[RPBE] 5-atom Cu nanocluster on Mo(110) with O occupying threefold hollows in a (2×1) superstructure at 50% of a monolayer, unreacted on the surface (remark: the same calculation in r2SCAN+rVV10 missed its lab check; a larger cell may hold a lower, longer shape): energy of the heaped or upright form less the flat-lying form = -0.02 eV
[HSE06 ΔSCF on r2SCAN+rVV10 geometries] amorphous InGaZnO4 with 6.9 OH groups/nm², surface O atom (bonded to H and In, and to Al of the adsorbate; donating an H bond to O; 0.2 Å above the adsorbate-free surface's top heavy atom) beside reacted AlMe3 (split into C2H6Al (on O) and CH3 (on Ga)), 0.86 nm⁻² coverage (remark: its lab check passed, but had no case like this; one small patch, and a learned potential made the glass; the surface is metastable, as it has a lower form; other products may be lower): O 1s BE (vs. E_vac of the adsorbate-free surface, one-point calibration to experiment) = 537.02 eV, EB(O 1s) − EB(substrate O 1s) = 2.48 eV
[PBE0-D3(BJ)//ωB97X-D3(BJ)] Br-atom loss on electron ionization of gaseous TeOBr2 (products: TeOBr⁺ + Br + 2 e⁻) (remark: not checked against measurements): thermochemical threshold at 0 K = 11.17 eV
[ωB97M-V//ωB97X-D3(BJ)] gaseous MoCl3(NCMe)⁺, cation of: (acetonitrile)trichloromolybdenum: spin multiplicity of the ground state = 3
[optB88-vdW//rev-vdW-DF2] SiF3N(CH3)2* → N(CH3)2* + SiF3* reaction on silicon-terminated PtSi(011) (axes b < a < c) (remark: the same calculation in rev-vdW-DF2 missed its lab check): forward barrier Ea,fwd, referenced to the adsorbed reactant = 0.33 eV, Ea,app (from the gas-phase reactant) = -0.56 eV
[PBEsol + Landauer transport] P at the (11-21)[1-100] symmetric tilt grain boundary in hcp Ru, replacing Ru, 1.19 solute atoms per nm² (remark: the same calculation in r2SCAN missed its lab check on pure metals' clean boundaries; may not be converged): excess specific resistance relative to the clean boundary = 0.107 fΩ m², specific resistance = 0.505 fΩ m², mean electron reflectivity = 44.1 %, ballistic Landauer conductance per unit area = 0.8727 ×10¹⁵ S/m²
[r2SCAN+rVV10] free-standing (-111) slab of monoclinic (P21/c) HfO2 with 5 cation layers, O → 2 F substitution, 4 per 44 Å² on each side (remark: not checked against measurements): interlayer relaxation between cation layers 1 and 2 relative to the bulk (numbered from the surface, averaged over both faces) = 5.5 %, interlayer relaxation between cation layers 2 and 3 relative to the bulk (numbered from the surface, averaged over both faces) = 0.1 %
[transition-state theory on ωB97M-V//r2SCAN+rVV10] amorphous Ta2O5 with 4.7 OH/nm², reaction O-H* + Hf(NMe2)4 → O-Hf(NMe2)3* + HNMe2 (Hf(NMe2)4 = tetrakis(dimethylamido)hafnium) at a full inhibitor layer of ethanol (bound by EtOH + OH* → C2H5O* + H2O; 4.7 per nm²), less one molecule per cell,, A = 1.27 nm², P = 10 Pa (remark: not checked against measurements; an upper limit; one patch of a glass that a learned potential made; the slab has a lower form; with estimated vibrations): log10 of net reaction events per site per second at 150 °C, disregarding competing reactions = 4.1, log10 of net reaction events per site per second at 250 °C, disregarding competing reactions = 4.1, log10 of net reaction events per site per second at 350 °C, disregarding competing reactions = 4.0